Crystal & Symmetry & System & Functional & Remark & Result \\
\hline
clean copper (100) surface & - & ordered monolayer of the phosphonic acid C6H7O3P (R-PO(OH)2 → RPO3H* + ½ H2, R = phenyl) & BEEF-vdW on rev-vdW-DF2 geometries & not checked against measurements; a small difference, which magnifies errors; at one density or more, a proton has passed between the heads, so the equation gives their average form & energy change per molecule added on taking the packing density from 4.51 to 5.26 per nm² (negative if energy is released) 2.3 eV \\
gas-phase dissociative ionization e⁻ + SiMe(NHMe) → Si(NHMe)⁺ + CH3 + 2 e⁻ & - & - & r2SCAN-D4//ωB97X-D3(BJ) & not checked against measurements & thermochemical threshold Eth(0 K) 9.68 eV \\
α-cristobalite SiO2(101) slab terminated by 4.9 single Si–OH groups per nm² of surface & - & etch step (*O)Si(CH3)3 + HF(g) + NH3(g) → *OH + NH3(g) + SiF(CH3)3(g) (HF breaking the last Si-O back bond, with NH3 as the proton's relay), 1.63 nm² surface cell & r2SCAN+rVV10 & other bonds change too; the saddle covers only a later part of the step & Si-F distance at the transition state (a bond that the reaction forms) 1.74 Å; N-H distance at the transition state (a bond that the reaction forms) 1.02 Å; O-H distance at the transition state (a bond that the reaction forms) 1.54 Å; fluorine–hydrogen separation in the transition state for the bond that breaks 2.69 Å; nitrogen–hydrogen separation in the transition state for the bond that breaks 1.08 Å; silicon–oxygen separation in the transition state for the bond that breaks 1.95 Å \\
gallium aluminum nitride (GaAl7N8) & Cm & Be at the Al position, ordered compound, not a random alloy, Wyckoff site 4b, 4 × N at d_avg = 1.89 Å & HSE06 & a further charge may be stable; not checked against measurements & highest stable charge q 0.00 e; lowest thermodynamically stable charge state -1 e \\
alpha-Al2O3 & - & C in an interstitial position, charge 0, atom: O with 1 C at 1.31 Å and 2 Al at 1.78 to 2.20 Å, 1.3 Å from the defect & HSE06 ΔSCF on r2SCAN geometries & such values missed their lab check & O 1s core-level shift relative to the perfect crystal 0.73 eV \\
molybdenum silicide (Mo5Si3) & I4/mcm & Si vacancy & PBEsol + transition-state theory with r2SCAN vibrations & the same calculation in r2SCAN missed its lab check on diffusion in compounds; a lower path may exist & lg D of the defect itself, ⊥ c, 300 °C, D in cm² s⁻¹ -49.4 \\
bare Pt(111) surface & - & surface Pt atom (bonded to 9 Pt, and to Mo of the adsorbate; level with the adsorbate-free surface's top heavy atom) beside the adsorbed product of the step MoO2Cl2 → MoOCl2* + O*, 0.94 nm⁻² coverage & PBEsol ΔSCF on r2SCAN+rVV10 geometries & its lab check passed, but had no case like this; the program warned about the relaxation's electronic state; the product may have lower forms & Pt 4f7/2 core-electron binding energy (CEBE) from EF on a scale anchored to one measured line 70.82 eV; Pt 4f7/2 binding energy shift relative to the substrate peak -0.24 eV \\
TiO2 in the rutile structure with Sn occupying 2 of the Ti sites in 8 formula units & - & one quasi-random cell, stress-free, space group P1, the ideal rutile cell's axes a ≤ b, single domain at 0 K and fixed strain & PBEsol & the same calculation in r2SCAN+rVV10 missed its lab check; functionals disagree on how polar it is; the cell is polar, so this may be a frozen ferroelectric's response; undoped rutile TiO2 comes out much too soft & smallest eigenvalue of the static dielectric tensor 58.9; middle eigenvalue of the static dielectric tensor 83.6; largest principal component of the total (electronic + ionic) static dielectric tensor 190 \\
wurtzite-type AlN & - & (0001) epitaxial film, biaxial strain of -2%, spatially uniform P reversal passing through hexagonal BN-like layers & r2SCAN+rVV10 & - & spontaneous polarization Ps (half the switched charge along c) 144.7 μC cm⁻²; mean distance moved by the anions relative to the cations 1.244 Å; anion effective charge Z_eff averaged over its displacement -2.92 e \\
AsHI + H⁺ dissociation channel of isolated AsH2I⁺ & - & - & ωB97M-V//ωB97X-D3(BJ) & not checked against measurements; the ion may have a lower form & 0 K dissociation energy 7.04 eV \\
an isolated pair of neutral Fe and I atoms & - & lowest electronic state found, head-on collision, by centre-of-mass energy & scalar-relativistic ωB97M-V & not checked against measurements & classical turning point at 1 eV 1.877 Å; classical turning point at 3 eV 1.789 Å; classical turning point at 10 eV 1.611 Å; classical turning point at 30 eV 1.388 Å; classical turning point at 100 eV 1.110 Å; classical turning point at 300 eV 0.867 Å \\
gas-phase dissociative electron attachment e⁻ + Ti(OMe)3 → Ti(OMe)2⁻ + OCH3 & - & - & ωB97M-V//ωB97X-D3(BJ) & not checked against measurements & thermochemical threshold Eth(0 K) 3.96 eV \\
amorphous In-Zn oxide (In:Zn = 2:1) & - & 48 In atoms, defect-free, quenched sample 2 & LAK on r2SCAN geometries & such values missed their lab check, which had only other elements; a learned potential made the glass & mean absolute ¹¹⁵In quadrupolar coupling constant C_Q over all sites 187 MHz; ¹¹⁵In QCC C_Q (mean magnitude over the 20 atoms with an oxygen coordination number of 5) 184 MHz; ¹¹⁵In QCC C_Q (mean magnitude over the 27 atoms with an oxygen coordination number of 6) 189 MHz \\
electron-induced loss of a singly charged chlorine cation from gas-phase SnCl3(OAc) leaving neutral SnCl2(OAc) and 2 free electrons & - & - & PBE0-D3(BJ)//ωB97X-D3(BJ) & not checked against measurements & thermochemical threshold Eth(0 K) 16.41 eV \\
antipolar orthorhombic (Pbca) Hf0.5Zr0.5O2 with Er on 18.8% of the cation sites and compensating vacancies on 4.69% of the O sites & - & stress-free, one quasi-random Hf13Zr13Er6O61 cell & r2SCAN+rVV10 & the antipolar phase is strongly distorted; a more distorted form of the stress-free antipolar phase is lower & average volume per cation 34.12 Å3 \\
hafnium zirconium oxide (HfZrO4) & Pc & pair made of an O vacancy and H in an interstitial position, polar orthorhombic, layer-by-layer Hf/Zr ordering on (001), defect charge +1, O site (nearest neighbors: 2 Hf at 2.04–2.14 Å, 1 Zr at 2.17 Å) & r2SCAN & such values missed their lab check; the H fills the vacancy & defect-induced change in the 1s binding energy of one oxygen atom 3.1 Å from the center of the defect (initial-state model, relative to the perfect crystal) 0.17 eV; defect-induced change in the 1s binding energy of one oxygen atom 3.4 Å from the center of the defect (initial-state model, relative to the perfect crystal) 0.14 eV; initial-state O 1s core-level binding-energy shift relative to the perfect crystal, averaged over 2 atoms 4.2 Å from the defect center 0.29 eV; defect-induced change in the 1s binding energy of one oxygen atom 4.3 Å from the center of the defect (initial-state model, relative to the perfect crystal) 0.25 eV \\